r²SCAN-D4//ωB97X-D3(BJ) run on gas-phase conversion of GeCl₄ to GeCl₃OCH₂CH₃ via protonolysis by CH₃CH₂OH with release of HCl (remark: the same calculation in ωB97M-V missed its lab check on activation energies) finished: enthalpy of the singlet transition state relative to the separated reactants at 298 K = 49.0 kJ/mol
PBE0-D3(BJ)//ωB97X-D3(BJ) run on gas-phase conversion of SnH₃Cl to SnH₄ via protonolysis by H₂ with release of HCl (remark: the same calculation in ωB97M-V missed its lab check on activation energies) finished: enthalpy of the singlet transition state relative to the separated reactants at 298 K = 174.8 kJ/mol
PBE0-D3(BJ)//ωB97X-D3(BJ) run on gas-phase formation of NiH₂ and SiH₃Cl from NiHCl and SiH₄ via ligand exchange (remark: not checked against measurements; the saddle lies below the separated products) finished: ΔH‡(298 K) relative to separated reactants on the triplet surface = 35.3 kJ/mol
r²SCAN-D4//ωB97X-D3(BJ) run on gas-phase ligand exchange Ni(dmap)2 + SiH(CH3)3 → NiH(dmap) + Si(CH3)3(OCH(CH2N(CH3)2)(CH3)), dmap: 1-dimethylamino-2-propoxide (remark: not checked against measurements; the saddle lies below the separated products) finished: ΔH‡(298 K) relative to separated reactants on the triplet surface = 51.3 kJ/mol
PW6B95-D3(BJ)//ωB97X-D3(BJ) run on VOCl₃ + HI → V(OH)Cl₃I (addition, gas phase) (remark: not checked against measurements) finished: enthalpy of the singlet transition state relative to the separated reactants at 298 K = 90.5 kJ/mol
r²SCAN-D4//ωB97X-D3(BJ) run on gas-phase formation of TaClI₄ and SiCl₃I from TaI₅ and SiCl₄ via ligand exchange (remark: not checked against measurements) finished: enthalpy of the singlet transition state relative to the separated reactants at 298 K = 100.1 kJ/mol
PBE0-D3(BJ)//ωB97X-D3(BJ) run on gas-phase formation of MoH(O)Cl₃ and GeH₃Cl from MoOCl₄ and GeH₄ via ligand exchange (remark: not checked against measurements) finished: enthalpy of the singlet transition state relative to the separated reactants at 298 K = 83.0 kJ/mol
PBE0-D3(BJ)//ωB97X-D3(BJ) run on SiH₂(CH₂CH₃)(N(CH₃)₂) + Zn(C₂H₅)₂ → SiH(CH₂CH₃)₂(N(CH₃)₂) + ZnH(C₂H₅) (gas phase, ligand exchange) (remark: not checked against measurements) finished: enthalpy of the singlet transition state relative to the separated reactants at 298 K = 70.6 kJ/mol
PBE0-D3(BJ)//ωB97X-D3(BJ) run on the gas-phase protolysis Nb(N(CH3)2)5 + CH3CH(CH3)OH → Nb(CH3CH(CH3)O)(N(CH3)2)4 + HN(CH3)2 (remark: the same calculation in ωB97M-V missed its lab check on activation energies) finished: enthalpy of the singlet transition state relative to the separated reactants at 298 K = -14.0 kJ/mol
ωB97M-V//ωB97X-D3(BJ) run on gas-phase conversion of Ti(CH₃)Cl₃ to Ti(CH₃)(OOH)Cl₂ via protonolysis by H₂O₂ with release of HCl (remark: this method missed its lab check on activation energies) finished: enthalpy of the singlet transition state relative to the separated reactants at 298 K = 21.4 kJ/mol
r²SCAN-D4//ωB97X-D3(BJ) run on gas-phase conversion of SiH₃N(CH₃)₂ to SiH₃OCH(CH₃)₂ via protonolysis by CH₃CH(CH₃)OH with release of HN(CH₃)₂ (remark: the same calculation in ωB97M-V missed its lab check on activation energies) finished: enthalpy of the singlet transition state relative to the separated reactants at 298 K = 39.1 kJ/mol
ωB97M-V//ωB97X-D3(BJ) run on the gas-phase protolysis RuHCl3 + H2 → RuH2Cl2 + HCl (remark: this method missed its lab check on activation energies; a ground state's spin is unsure) finished: enthalpy of the singlet transition state relative to the separated reactants at 298 K = 57.6 kJ/mol